Computed values

compound; symmetry; method; result; lab value
monoclinic CsTi3O(PO4)(P2O7)2; Cm, #8; DFT-HSE06; "high-frequency relative permittivity 2.99; optical refractive index 1.73; birefringence δ 0.023; reflectance in the transparent region below the gap 0.071; electronic polarizability 38.6 Å³ per formula unit"; -
claudetite II (arsenic trioxide); P21/c, #14; r2SCAN and r2SCAN+rVV10; "high-frequency relative permittivity 3.67; ionic dielectric constant 3.58; optical refractive index 1.92; birefringence δ 0.186; reflectance in the transparent region below the gap 0.099; electronic polarizability 8.99 Å³ per formula unit"; refractive index 1.92 (claudetite), size of the birefringence 0.14 (claudetite, greatest minus least index)